Compound  Case  Functional  Remark  Result
slab model of the monoclinic Hf0.5Zr0.5O2 (-101) surface (P21/c, free-standing, 8 cation layers)  Hf and Zr in alternate planes, at -3% biaxial strain, bare  r2SCAN+rVV10  not checked against measurements  effective coordination number in cation layer 1 (counted from the surface, mean of both faces) 5.3; effective coordination number in cation layer 2 (counted from the surface, mean of both faces) 6.9; effective coordination number in cation layer 3 (counted from the surface, mean of both faces) 6.7; effective coordination number in cation layer 4 (counted from the surface, mean of both faces) 6.8
vacuum-separated HfO2 (111) slab containing 5 cation planes and constructed from the non-centrosymmetric orthorhombic structure (space group Pca2_1)  polar axis c, with 4 H2O taken up on each face and 1 × (H⁺ taken off on the positive face and H⁺ added on the negative face) per 45 Å² cell  r2SCAN+rVV10  not checked against measurements  effective coordination number in cation layer 1 (counted from the polarization's positive face) 6.8; effective coordination number in cation layer 2 (counted from the polarization's positive face) 6.8; effective coordination number in cation layer 3 (counted from the polarization's positive face) 6.8; effective coordination number in cation layer 4 (counted from the polarization's positive face) 6.8; effective coordination number in cation layer 5 (counted from the polarization's positive face) 6.7